Calculated properties

cubic Pd₂AgLi (Fm3̄m, cubic) | DFT (r2SCAN) (remark: doubtful) | density of states N(E) averaged over approximately EF ± 0.2 eV: 0.285 states/eV per atom